Calculated properties

gallium antimonide, Ga(Sb)–Ga(Sb) complex, most stable geometry for each charge state; DFT-HSE06 (remark: the pair may not be bound; it may have changed its form; not checked against measurements); thermodynamic transition level ε(-2/-3) relative to the valence band maximum at a hydrostatic volumetric strain of -1.5%: 0.662 eV; charge transition level ε(-2/-3) relative to the VBM at -2% biaxial strain in the (001) plane, most favorable defect orientation: 0.693 eV; CTL (-2/-3) from the valence band edge at -1% strain, [110] uniaxial loading, most favourable orientation: 0.659 eV
4H-SiC in P63mc, Cl on C's site next to Sc on Si's site, in its lowest form at each charge; DFT-HSE06 (remark: not checked against measurements); thermodynamic transition level ε(+2/+1) relative to the valence band maximum at a hydrostatic volumetric strain of -1.5%: 2.202 eV; thermodynamic transition level ε(+2/+1) relative to the valence band maximum at a hydrostatic volumetric strain of +1.5%: 2.146 eV; CTL (+2/+1) referenced to the valence band edge, -2% in-plane biaxial strain on (001): 2.143 eV; CTL (+2/+1) referenced to the valence band edge, +2% in-plane biaxial strain on (001): 1.998 eV; CTL (+2/+1) from the valence band edge at -1% strain, [100] uniaxial loading, most favourable orientation: 2.108 eV; CTL (+2/+1) from the valence band edge at +1% strain, [100] uniaxial loading, most favourable orientation: 2.116 eV
HZO in Pc, Mg(Hf)–Y(Zr) complex, ordered alloy, ground-state structure in each charge state; DFT-HSE06 (remark: the pair may not be bound; its two charges lie on unlike sites or axes; not checked against measurements); thermodynamic transition level ε(-1/-3) relative to the valence band maximum at a hydrostatic volumetric strain of -1.5%: 1.382 eV; thermodynamic transition level ε(-1/-3) relative to the valence band maximum at a hydrostatic volumetric strain of +1.5%: 1.332 eV; CTL (-1/-3) referenced to the valence band edge, -2% in-plane biaxial strain on (001): 1.387 eV; CTL (-1/-3) referenced to the valence band edge, +2% in-plane biaxial strain on (001): 1.361 eV; Fermi level above EV at which the stable charge state changes between -1 and -3, at -1% strain under uniaxial stress along [100]: 1.347 eV; Fermi level above EV at which the stable charge state changes between -1 and -3, at +1% strain under uniaxial stress along [100]: 1.359 eV
wurtzite ZnO in P63mc, Al on Zn's site next to Cu on Zn's site, in its lowest form at each charge; DFT-HSE06 (remark: its two charges lie on unlike sites or axes; not checked against measurements); thermodynamic transition level ε(+1/0) relative to the valence band maximum at a hydrostatic volumetric strain of -1.5%: 2.324 eV; thermodynamic transition level ε(+1/0) relative to the valence band maximum at a hydrostatic volumetric strain of +1.5%: 2.306 eV; CTL (+1/0) referenced to the valence band edge, -2% in-plane biaxial strain on (001): 2.243 eV; CTL (+1/0) referenced to the valence band edge, +2% in-plane biaxial strain on (001): 2.357 eV; CTL (+1/0) from the valence band edge at -1% strain, [100] uniaxial loading, most favourable orientation: 2.293 eV; CTL (+1/0) from the valence band edge at +1% strain, [100] uniaxial loading, most favourable orientation: 2.312 eV
monoclinic HfO2 in P21/c, S on O's site next to a vacancy of O, in its lowest form at each charge; DFT-HSE06 (remark: the supercell may bias an open shell's anisotropy; its two charges lie on unlike sites or axes; not checked against measurements); thermodynamic transition level ε(+2/+1) relative to the valence band maximum at a hydrostatic volumetric strain of -1.5%: 4.215 eV; thermodynamic transition level ε(+2/+1) relative to the valence band maximum at a hydrostatic volumetric strain of +1.5%: 4.425 eV; CTL (+2/+1) referenced to the valence band edge, -2% in-plane biaxial strain on (001): 4.474 eV; CTL (+2/+1) referenced to the valence band edge, +2% in-plane biaxial strain on (001): 4.271 eV; Fermi level above EV at which the stable charge state changes between +2 and +1, at -1% strain under uniaxial stress along [100]: 4.284 eV; Fermi level above EV at which the stable charge state changes between +2 and +1, at +1% strain under uniaxial stress along [100]: 4.358 eV
diamond cubic Si in Fd-3m, S on Si's site next to interstitial O, in its lowest form at each charge; DFT-HSE06; thermodynamic transition level ε(+2/+1) relative to the valence band maximum at a hydrostatic volumetric strain of -1.5%: 0.492 eV; thermodynamic transition level ε(+2/+1) relative to the valence band maximum at a hydrostatic volumetric strain of +1.5%: 0.453 eV; charge transition level ε(+2/+1) relative to the VBM at +2% biaxial strain in the (001) plane, most favorable defect orientation: 0.237 eV; CTL (+2/+1) from the valence band edge at -1% strain, [110] uniaxial loading, most favourable orientation: 0.371 eV; CTL (+2/+1) from the valence band edge at +1% strain, [110] uniaxial loading, most favourable orientation: 0.375 eV
disilicon dinitride oxide in Cmc21, F(O)–P(Si) complex, most stable geometry for each charge state; DFT-HSE06 (remark: the supercell may bias an open shell's anisotropy; not checked against measurements); thermodynamic transition level ε(+1/0) relative to the valence band maximum at a hydrostatic volumetric strain of -1.5%: 2.298 eV; thermodynamic transition level ε(+1/0) relative to the valence band maximum at a hydrostatic volumetric strain of +1.5%: 2.164 eV; CTL (+1/0) referenced to the valence band edge, -2% in-plane biaxial strain on (001): 2.446 eV; CTL (+1/0) referenced to the valence band edge, +2% in-plane biaxial strain on (001): 2.123 eV; Fermi level above EV at which the stable charge state changes between +1 and 0, at -1% strain under uniaxial stress along [100]: 2.248 eV; Fermi level above EV at which the stable charge state changes between +1 and 0, at +1% strain under uniaxial stress along [100]: 2.197 eV
gallium arsenide, Cu(Ga)–Se(As) complex, most stable geometry for each charge state; DFT-HSE06; thermodynamic transition level ε(0/-1) relative to the valence band maximum at a hydrostatic volumetric strain of -1.5%: 0.242 eV; thermodynamic transition level ε(0/-1) relative to the valence band maximum at a hydrostatic volumetric strain of +1.5%: 0.246 eV; charge transition level ε(0/-1) relative to the VBM at -2% biaxial strain in the (001) plane, most favorable defect orientation: 0.234 eV; charge transition level ε(0/-1) relative to the VBM at +2% biaxial strain in the (001) plane, most favorable defect orientation: 0.179 eV; CTL (0/-1) from the valence band edge at -1% strain, [110] uniaxial loading, most favourable orientation: 0.232 eV; CTL (0/-1) from the valence band edge at +1% strain, [110] uniaxial loading, most favourable orientation: 0.236 eV
baddeleyite (zirconium dioxide), F(O)–Ti(Zr) complex, most stable geometry for each charge state; DFT-HSE06 (remark: the supercell may bias an open shell's anisotropy; not checked against measurements); thermodynamic transition level ε(+1/0) relative to the valence band maximum at a hydrostatic volumetric strain of -1.5%: 3.469 eV; thermodynamic transition level ε(+1/0) relative to the valence band maximum at a hydrostatic volumetric strain of +1.5%: 3.403 eV; CTL (+1/0) referenced to the valence band edge, -2% in-plane biaxial strain on (001): 3.656 eV; CTL (+1/0) referenced to the valence band edge, +2% in-plane biaxial strain on (001): 3.298 eV; Fermi level above EV at which the stable charge state changes between +1 and 0, at -1% strain under uniaxial stress along [100]: 3.470 eV; Fermi level above EV at which the stable charge state changes between +1 and 0, at +1% strain under uniaxial stress along [100]: 3.383 eV
zinc-blende ZnSe in F-43m, P on Se's site, in its lowest form at each charge; DFT-HSE06 (remark: not checked against measurements); thermodynamic transition level ε(+1/0) relative to the valence band maximum at a hydrostatic volumetric strain of -1.5%: 0.240 eV; charge transition level ε(+1/0) relative to the VBM at -2% biaxial strain in the (001) plane, most favorable defect orientation: 0.284 eV; CTL (+1/0) from the valence band edge at -1% strain, [110] uniaxial loading, most favourable orientation: 0.316 eV
cubic Y2O3 in Ia-3, Al on Y's site next to Ge on Y's site, in its lowest form at each charge; DFT-HSE06 (remark: its two charges lie on unlike sites or axes; not checked against measurements); thermodynamic transition level ε(+1/-1) relative to the valence band maximum at a hydrostatic volumetric strain of -1.5%: 3.751 eV; thermodynamic transition level ε(+1/-1) relative to the valence band maximum at a hydrostatic volumetric strain of +1.5%: 3.530 eV; charge transition level ε(+1/-1) relative to the VBM at -2% biaxial strain in the (001) plane, most favorable defect orientation: 3.806 eV; charge transition level ε(+1/-1) relative to the VBM at +2% biaxial strain in the (001) plane, most favorable defect orientation: 3.467 eV; CTL (+1/-1) from the valence band edge at -1% strain, [110] uniaxial loading, most favourable orientation: 3.692 eV; CTL (+1/-1) from the valence band edge at +1% strain, [110] uniaxial loading, most favourable orientation: 3.614 eV
gallium phosphide, Cd(Ga)–H(i) complex, most stable geometry for each charge state; DFT-HSE06 (remark: the pair may not be bound; not checked against measurements); thermodynamic transition level ε(0/-2) relative to the valence band maximum at a hydrostatic volumetric strain of -1.5%: 1.943 eV; thermodynamic transition level ε(0/-2) relative to the valence band maximum at a hydrostatic volumetric strain of +1.5%: 1.986 eV; charge transition level ε(0/-2) relative to the VBM at +2% biaxial strain in the (001) plane, most favorable defect orientation: 1.867 eV; CTL (0/-2) from the valence band edge at -1% strain, [110] uniaxial loading, most favourable orientation: 1.894 eV; CTL (0/-2) from the valence band edge at +1% strain, [110] uniaxial loading, most favourable orientation: 1.940 eV
alpha-quartz silica, Hf(Si)–H(i) complex, most stable geometry for each charge state; DFT-HSE06 (remark: not checked against measurements); thermodynamic transition level ε(+1/-1) relative to the valence band maximum at a hydrostatic volumetric strain of -1.5%: 4.852 eV; thermodynamic transition level ε(+1/-1) relative to the valence band maximum at a hydrostatic volumetric strain of +1.5%: 4.821 eV; CTL (+1/-1) referenced to the valence band edge, -2% in-plane biaxial strain on (001): 4.869 eV; CTL (+1/-1) referenced to the valence band edge, +2% in-plane biaxial strain on (001): 4.816 eV; CTL (+1/-1) from the valence band edge at -1% strain, [100] uniaxial loading, most favourable orientation: 4.850 eV; CTL (+1/-1) from the valence band edge at +1% strain, [100] uniaxial loading, most favourable orientation: 4.825 eV
beta-silicon nitride, C(N)–C(N) complex, most stable geometry for each charge state; DFT-HSE06 (remark: the pair may not be bound; its two charges lie on unlike sites or axes; not checked against measurements); thermodynamic transition level ε(0/-2) relative to the valence band maximum at a hydrostatic volumetric strain of -1.5%: 3.437 eV; thermodynamic transition level ε(0/-2) relative to the valence band maximum at a hydrostatic volumetric strain of +1.5%: 3.350 eV; CTL (0/-2) referenced to the valence band edge, -2% in-plane biaxial strain on (001): 3.221 eV; CTL (0/-2) referenced to the valence band edge, +2% in-plane biaxial strain on (001): 3.581 eV; CTL (0/-2) from the valence band edge at -1% strain, [100] uniaxial loading, most favourable orientation: 3.308 eV; CTL (0/-2) from the valence band edge at +1% strain, [100] uniaxial loading, most favourable orientation: 3.387 eV
aluminum nitride, B(Al)–Hf(Al) complex, most stable geometry for each charge state; DFT-HSE06 (remark: the spin is unsure; not checked against measurements); thermodynamic transition level ε(0/-1) relative to the valence band maximum at a hydrostatic volumetric strain of -1.5%: 5.205 eV; thermodynamic transition level ε(0/-1) relative to the valence band maximum at a hydrostatic volumetric strain of +1.5%: 4.926 eV; CTL (0/-1) referenced to the valence band edge, -2% in-plane biaxial strain on (001): 5.444 eV; CTL (0/-1) referenced to the valence band edge, +2% in-plane biaxial strain on (001): 4.622 eV; CTL (0/-1) from the valence band edge at -1% strain, [100] uniaxial loading, most favourable orientation: 5.103 eV; CTL (0/-1) from the valence band edge at +1% strain, [100] uniaxial loading, most favourable orientation: 4.966 eV
calcium fluoride in Fm-3m, Na(Ca)–F(i) complex, most stable geometry for each charge state; DFT-HSE06 (remark: the supercell may bias an open shell's anisotropy; not checked against measurements); thermodynamic transition level ε(+1/0) relative to the valence band maximum at a hydrostatic volumetric strain of -1.5%: 0.811 eV; thermodynamic transition level ε(+1/0) relative to the valence band maximum at a hydrostatic volumetric strain of +1.5%: 0.849 eV; charge transition level ε(+1/0) relative to the VBM at -2% biaxial strain in the (001) plane, most favorable defect orientation: 0.750 eV; charge transition level ε(+1/0) relative to the VBM at +2% biaxial strain in the (001) plane, most favorable defect orientation: 0.822 eV; CTL (+1/0) from the valence band edge at -1% strain, [110] uniaxial loading, most favourable orientation: 0.825 eV; CTL (+1/0) from the valence band edge at +1% strain, [110] uniaxial loading, most favourable orientation: 0.826 eV
boron nitride in F-43m, Si(B)–V(N) complex, most stable geometry for each charge state; DFT-HSE06 (remark: not checked against measurements); thermodynamic transition level ε(+1/0) relative to the valence band maximum at a hydrostatic volumetric strain of -1.5%: 2.831 eV; thermodynamic transition level ε(+1/0) relative to the valence band maximum at a hydrostatic volumetric strain of +1.5%: 2.875 eV; charge transition level ε(+1/0) relative to the VBM at -2% biaxial strain in the (001) plane, most favorable defect orientation: 2.860 eV; charge transition level ε(+1/0) relative to the VBM at +2% biaxial strain in the (001) plane, most favorable defect orientation: 2.835 eV; CTL (+1/0) from the valence band edge at -1% strain, [110] uniaxial loading, most favourable orientation: 2.777 eV; CTL (+1/0) from the valence band edge at +1% strain, [110] uniaxial loading, most favourable orientation: 2.820 eV
zinc telluride, Sn(Zn), most stable geometry for each charge state; DFT-HSE06 (remark: not checked against measurements); thermodynamic transition level ε(+2/+1) relative to the valence band maximum at a hydrostatic volumetric strain of -1.5%: 0.721 eV; thermodynamic transition level ε(+2/+1) relative to the valence band maximum at a hydrostatic volumetric strain of +1.5%: 0.723 eV; CTL (+2/+1) referenced to the valence band edge, -2% in-plane biaxial strain on (001): 0.658 eV; CTL (+2/+1) referenced to the valence band edge, +2% in-plane biaxial strain on (001): 0.623 eV; Fermi level above EV at which the stable charge state changes between +2 and +1, at -1% strain under uniaxial stress along [110]: 0.671 eV; Fermi level above EV at which the stable charge state changes between +2 and +1, at +1% strain under uniaxial stress along [110]: 0.695 eV
hafnium silicate in I41/amd, Fe(Hf), most stable geometry for each charge state; DFT-HSE06 (remark: the supercell may bias an open shell's anisotropy; not checked against measurements); thermodynamic transition level ε(-1/-2) relative to the valence band maximum at a hydrostatic volumetric strain of -1.5%: 4.176 eV; thermodynamic transition level ε(-1/-2) relative to the valence band maximum at a hydrostatic volumetric strain of +1.5%: 3.860 eV; CTL (-1/-2) referenced to the valence band edge, -2% in-plane biaxial strain on (001): 4.310 eV; CTL (-1/-2) referenced to the valence band edge, +2% in-plane biaxial strain on (001): 3.737 eV; CTL (-1/-2) from the valence band edge at -1% strain, [100] uniaxial loading, most favourable orientation: 4.087 eV; CTL (-1/-2) from the valence band edge at +1% strain, [100] uniaxial loading, most favourable orientation: 3.950 eV